Simulation summary

When trigonal Mo3S3Se2Te [#156] is calculated with GFN1-xTB (tight binding) (remark: doubtful: it relaxed to a cell whose proportions differ from the given one's by over 8%), the C13 is 15.36 GPa, the C33 is 104.5 GPa, the C44 is 13.78 GPa and the Poisson's ratio ν_H in the Hill approximation is 0.250.

We ran AM05 on K2CdSnI6 [R3] and found that its C13 is 12.66 GPa, its C33 is 18.44 GPa, its C44 is 4.01 GPa, its Poisson's ratio ν_H in the Hill approximation is 0.384, its longitudinal sound speed in the polycrystalline material is 2.326 km/s and its transverse elastic wave velocity in the polycrystal is 1.011 km/s.

When AgTlO2 [R-3m] is calculated with BLYP, the C13 is 54.28 GPa, the C33 is 195.3 GPa, the C44 is 7.42 GPa and the Poisson's ratio ν_H in the Hill approximation is 0.391.

When rhombohedral MgMoN2 (magnesium molybdenum nitride) [#166] (fixed MgTiN2 cell) is calculated with r²SCAN, the C13 is 163.4 GPa, the C33 is 463.7 GPa, the C44 is 153.5 GPa, the Poisson's ratio ν_H in the Hill approximation is 0.240, the longitudinal sound speed in the polycrystalline material is 8.600 km/s and the transverse elastic wave velocity in the polycrystal is 5.029 km/s.

We ran GGA-PBEsol on rhombohedral CaO3P [#148] and found that its C13 is 112.2 GPa, its C33 is 297.6 GPa, its C44 is 40.98 GPa, its median optical excitation energy is 7.131 eV, its Poisson's ratio ν_H in the Hill approximation is 0.376 and its longitudinal sound speed in the polycrystalline material is 7.934 km/s.

We ran GGA-PBEsol on trigonal CaSn2S3 (calcium tin sulfide) [#164] and found that its C13 is 47.41 GPa, its C33 is 94.13 GPa, its C44 is 49.73 GPa, its Poisson's ratio ν_H in the Hill approximation is 0.269, its longitudinal sound speed in the polycrystalline material is 4.930 km/s and its transverse elastic wave velocity in the polycrystal is 2.773 km/s.

We ran r²SCAN on trigonal Eu-In-Cd compound Eu2In6Cd [#164] and found that its C13 is 33.39 GPa, its C33 is 69.15 GPa, its C44 is 17.40 GPa, its largest single-site spin moment (m_max) is 6.999 μB, its Poisson's ratio ν_H in the Hill approximation is 0.332 and its longitudinal sound speed in the polycrystalline material is 3.005 km/s.

We ran GGA-PBEsol on rhombohedral AuIO2Pb2 [#166] and found that its C13 is 47.51 GPa, its C33 is 93.29 GPa, its C44 is 4.09 GPa, its Poisson's ratio ν_H in the Hill approximation is 0.429, its longitudinal sound speed in the polycrystalline material is 2.723 km/s and its transverse elastic wave velocity in the polycrystal is 0.963 km/s.

When tetragonal Ti-Ru-Ni compound TiRu2Ni [#123] (fixed WRu2Ni cell) is calculated with r²SCAN, the C13 is 212.0 GPa, the C33 is 271.8 GPa, the C44 is 153.8 GPa, the largest single-site spin moment (m_max) is 0.000 μB, the Poisson's ratio ν_H in the Hill approximation is 0.321 and the longitudinal sound speed in the polycrystalline material is 6.129 km/s.

We ran GGA-PBEsol on Pb4CaO5 [I4/m] and found that its C13 is 45.74 GPa, its C33 is 115.5 GPa, its C44 is 32.46 GPa, its Poisson's ratio ν_H in the Hill approximation is 0.278, its longitudinal sound speed in the polycrystalline material is 2.936 km/s and its transverse elastic wave velocity in the polycrystal is 1.629 km/s.

We ran r2SCAN+D3(BJ) on trigonal AlPSSn [#156] and found that its C13 is 13.66 GPa, its C33 is 29.84 GPa, its C44 is 10.94 GPa and its Poisson's ratio ν_H in the Hill approximation is 0.242.

When tetragonal SrIn2O4 (strontium indium oxide) [#139] is calculated with r2SCAN+D3(BJ), the C13 is 89.24 GPa, the C33 is 325.4 GPa, the C44 is 37.64 GPa, the Poisson's ratio ν_H in the Hill approximation is 0.312, the longitudinal sound speed in the polycrystalline material is 5.622 km/s and the transverse elastic wave velocity in the polycrystal is 2.938 km/s.

We ran LDA on tetragonal Hf-Mn-Cu compound Hf5Mn4Cu [#123] and found that its C13 is 125.9 GPa, its C33 is 249.3 GPa, its C44 is 40.00 GPa, its largest single-site spin moment (m_max) is 0.627 μB, its E_MAE (easy axis > 0) is -0.048 meV/atom and its K_MCA (> 0 for an easy axis) is -0.516 MJ/m³.

When Li3CrO3H3 [R3] is calculated with GGA-PBEsol, the C13 is 24.09 GPa, the C33 is 60.02 GPa, the C44 is 18.01 GPa, the Poisson's ratio ν_H in the Hill approximation is 0.279, the longitudinal sound speed in the polycrystalline material is 6.006 km/s and the transverse elastic wave velocity in the polycrystal is 3.323 km/s.

When tetragonal Fe-Pt-Ni compound Fe5Pt4Ni [#123] is calculated with GGA-PBEsol, the C13 is 162.2 GPa, the C33 is 329.4 GPa, the C44 is 127.5 GPa, the largest single-site spin moment (m_max) is 2.880 μB, the Poisson's ratio ν_H in the Hill approximation is 0.293 and the longitudinal sound speed in the polycrystalline material is 5.101 km/s.

When Zr2CoNiPb2 [P-4m2] is calculated with r²SCAN, the C13 is 66.95 GPa, the C33 is 215.9 GPa, the C44 is 53.29 GPa, the largest single-site spin moment (m_max) is 1.217 μB, the Poisson's ratio ν_H in the Hill approximation is 0.279 and the longitudinal sound speed in the polycrystalline material is 4.470 km/s.

When tetragonal LiCd2GaTe4 (lithium cadmium gallium telluride) [#82] is calculated with GGA-PBEsol, the C13 is 28.47 GPa, the C33 is 46.57 GPa, the C44 is 16.73 GPa, the Poisson's ratio ν_H in the Hill approximation is 0.328, the longitudinal sound speed in the polycrystalline material is 3.150 km/s and the transverse elastic wave velocity in the polycrystal is 1.593 km/s.

When tetragonal Ru-Fe-Ga compound RuFe3Ga4 [#123] is calculated with GGA-PBEsol, the C13 is 168.6 GPa, the C33 is 284.4 GPa, the C44 is 128.2 GPa, the largest single-site spin moment (m_max) is 0.890 μB, the Poisson's ratio ν_H in the Hill approximation is 0.299 and the longitudinal sound speed in the polycrystalline material is 5.867 km/s.

We ran GGA-PBEsol on tetragonal Ti-Co-Pd compound Ti2CoPd [#123] and found that its C13 is 162.2 GPa, its C33 is 264.0 GPa, its C44 is 48.42 GPa, its Poisson's ratio ν_H in the Hill approximation is 0.384, its longitudinal sound speed in the polycrystalline material is 5.574 km/s and its transverse elastic wave velocity in the polycrystal is 2.420 km/s.

When tetragonal Zr-Cd-Mg compound ZrCdMg2 [#123] is calculated with BEEF-vdW, the C13 is 49.48 GPa, the C33 is 80.15 GPa, the C44 is 51.50 GPa and the Poisson's ratio ν_H in the Hill approximation is 0.305.

When hexagonal Ba3BiNa3Sb2 [#189] is calculated with r²SCAN, the C13 is 17.26 GPa, the C33 is 58.75 GPa, the C44 is 23.57 GPa, the Poisson's ratio ν_H in the Hill approximation is 0.213, the longitudinal sound speed in the polycrystalline material is 3.357 km/s and the transverse elastic wave velocity in the polycrystal is 2.027 km/s.

We ran GGA-PBEsol on hexagonal Mg2Al2O5 (magnesium aluminum oxide) [#194] and found that its C13 is 99.63 GPa, its C33 is 301.4 GPa, its C44 is 49.42 GPa, its median optical excitation energy is 10.79 eV, its Poisson's ratio ν_H in the Hill approximation is 0.355 and its longitudinal sound speed in the polycrystalline material is 8.622 km/s.

We ran r²SCAN on rhombohedral AlAsCdTe [#160] and found that its C13 is 33.12 GPa, its C33 is 113.6 GPa, its C44 is 21.72 GPa, its Poisson's ratio ν_H in the Hill approximation is 0.296, its longitudinal sound speed in the polycrystalline material is 4.204 km/s and its transverse elastic wave velocity in the polycrystal is 2.262 km/s.

When hexagonal Co-Ni compound CoNi5 [#189] is calculated with r²SCAN, the C13 is 137.6 GPa, the C33 is 395.8 GPa, the C44 is 66.39 GPa, the largest single-site spin moment (m_max) is 2.075 μB, the Poisson's ratio ν_H in the Hill approximation is 0.327 and the longitudinal sound speed in the polycrystalline material is 6.072 km/s.